First-principles data

SnBiSbS4, freestanding sheet by PBE+D3(BJ) (remark: doubtful) -> ionization energy 5.88 eV
ordered Hf0.75Zr0.25Se2, freestanding sheet, uniaxial strain of +6% parallel to the shortest primitive vector, no Poisson relaxation by PBEsol -> ionization energy 5.68 eV
NbS2Cl2, freestanding sheet by r2SCAN -> ionization energy 5.91 eV
InCr3O4Cl4, freestanding sheet, ε_biax = -1.5% in plane by PBE (remark: doubtful) -> ionization energy 5.55 eV
SnCdS2, freestanding sheet, fixed SnCdSe2 cell by vdW-DF-cx (remark: doubtful) -> ionization energy 5.88 eV
gold(I) chloride, freestanding sheet, fixed AuBr cell by PBE -> ionization energy 5.84 eV
WMoO6, sheet, +1.5% biaxial strain in its plane by LAK (remark: doubtful) -> ionization energy 8.09 eV
Sb2Te3, sheet by PBE+SOC -> ionization energy 4.96 eV
In3GaTe2Se2, freestanding sheet, uniaxial strain of +2% in the sheet plane, transverse to the shortest primitive vector by HSE06 -> ionization energy 6.07 eV
indium monoselenide, freestanding sheet, ε_biax = -0.75% in plane by PBE -> ionization energy 5.99 eV
Zn2PI, sheet, on the lattice of Zn2PBr by PBEsol+D3(BJ) (remark: doubtful) -> ionization energy 3.52 eV
indium monosulfide, freestanding sheet by PBE+SOC -> ionization energy 6.40 eV
Cs2Se, sheet by r2SCAN -> ionization energy 2.43 eV
gallium triiodide, freestanding sheet, fixed InI3 cell by PBE -> ionization energy 6.47 eV
ordered In0.5Ga0.5S, freestanding sheet, ε_biax = -1.5% in plane by PBEsol (remark: doubtful) -> ionization energy 6.62 eV
gallium(II) sulfide, freestanding sheet, ε_biax = +2.4% in plane by RPBE -> ionization energy 6.04 eV